Calculated properties

| Formula | Symmetry | Functional | Result |
|---|---|---|---|
| hexagonal AuRbCsH$_3$ | P6$_3$/mmc | r²SCAN | electron density of states mass 1.6 m_e; effective density of conduction states at 300 K 4.9e+19 per cm³; distance to the next conduction band 0.15 eV; hole mass 1.2 m_e; hole density of states mass 1.7 m_e; effective density of valence states at 300 K 5.7e+19 per cm³ |
| C4H6CoO6 | P21/c | r²SCAN+U+rVV10 | electron density of states mass 18 m_e; effective density of conduction states at 300 K 2e+21 per cm³; distance to the next conduction band of its spin 0.98 eV; hole mass 11 m_e; hole mass within layers 7.8 m_e; hole density of states mass 15 m_e |
| rhombohedral CdBiO$_3$ | R3 | r²SCAN | electron density of states mass 2.3 m_e; effective density of conduction states at 300 K 8.6e+19 per cm³; distance to the next conduction band 2.37 eV; hole mass 3.1 m_e; hole density of states mass 9.9 m_e; effective density of valence states at 300 K 7.9e+20 per cm³ |
| tetragonal Cu$_2$La$_2$O$_2$TeSe | P4mm | r²SCAN | electron density of states mass 0.73 m_e; effective density of conduction states at 300 K 1.6e+19 per cm³; distance to the next conduction band 0.21 eV; hole mass 0.67 m_e; hole density of states mass 1.8 m_e; effective density of valence states at 300 K 6.3e+19 per cm³ |
| tetragonal ScMn$_2$S$_4$ | P4$_1$ | r²SCAN | electron density of states mass 9.8 m_e; effective density of conduction states at 300 K 7.7e+20 per cm³; distance to the next conduction band of its spin 0.00 eV; hole mass 8.6 m_e; hole density of states mass 7.2 m_e; effective density of valence states at 300 K 4.8e+20 per cm³ |
| monoclinic TiZnAs$_2$O$_6$ | Cm | r²SCAN | electron density of states mass 4.8 m_e; effective density of conduction states at 300 K 2.7e+20 per cm³; distance to the next conduction band 0.18 eV; hole mass 8.1 m_e; hole density of states mass 18 m_e; effective density of valence states at 300 K 2e+21 per cm³ |
| monoclinic Tl$_2$HBr$_3$ | C2/c | r²SCAN+rVV10 | electron density of states mass 0.56 m_e; effective density of conduction states at 300 K 1e+19 per cm³; distance to the next conduction band 0.36 eV; hole mass 0.59 m_e; hole density of states mass 0.58 m_e; effective density of valence states at 300 K 1.1e+19 per cm³ |
| trigonal MnCuNaSe$_2$ | P3m1 | r²SCAN | electron density of states mass 0.23 m_e; effective density of conduction states at 300 K 2.8e+18 per cm³; distance to the next conduction band of its spin 0.11 eV; hole mass 0.91 m_e; hole density of states mass 2.2 m_e; effective density of valence states at 300 K 8e+19 per cm³ |